Calculations on monoclinic Sc₄SSe₅ (C2/m) (under uniaxial strain of +1.6% in the [100] direction) with GGA-PBEsol yield an average DOS within approximately ±0.2 eV of the Fermi level of 0.160 states/eV per atom, an E_strain of 1.664 meV atom⁻¹ and a uniaxial stress σ (positive in tension) of 1.564 GPa.